DFT results

DFT (PBEsol) predicts that the exchange of a solute Mo atom with a neighboring Ru vacancy in Ru in P63/mmc (jump vector (0.33, 0.67, 0.5) in fractional coordinates, jump length 2.64 Å) (remark: not checked against measurements) has an energy barrier of 1.67 eV.

DFT (PBEsol) predicts that the exchange of a solute Mg atom with a neighboring Au vacancy in Au in Fm-3m (jump vector (0, 0.5, 0.5) in fractional coordinates, jump length 2.92 Å) (remark: not checked against measurements) has an energy barrier of 0.49 eV.